DFT results

PET-OMat-S (machine-learned potential) predicts that Zr8Si (I4/mmm) has a bulk modulus of 95 GPa.
PET-OMat-S (machine-learned potential) predicts that VMn2Ca2O8 (C2) has a bulk modulus of 125 GPa.
DFT (PBEsol) predicts that Cu4NiCo (P3m1) has a bulk modulus of 188 GPa.
hybrid DFT (HSE06) predicts that Nb2Zr2B3 (C2/m) has a bulk modulus of 171 GPa.
PET-OMat-S (machine-learned potential) predicts that CoRh (P-3m1) has a bulk modulus of 215 GPa.
DFT (r2SCAN) gives Al2SSe2 (Cm) a bulk modulus of 33 GPa.
SevenNet-0 (machine-learned potential) predicts that Pt4Si (P4/nmm) has a bulk modulus of 228 GPa.
DFT (PBEsol) predicts that Pt2PdIn4 (R-3m) has a bulk modulus of 107 GPa.
PET-OMat-S (machine-learned potential) predicts that MgTl2SiTe3Se (Cm) has a bulk modulus of 16 GPa.
DFT (PBEsol) predicts that InNiRhMg (F-43m) has a bulk modulus of 138 GPa.
EAM (force field) gives Ni7Pt2Fe3 (P-4m2) a bulk modulus of 179 GPa.
MACE-MPA-0 (machine-learned potential) predicts that Ga2AuAg7Sb (Cm) has a bulk modulus of 73 GPa.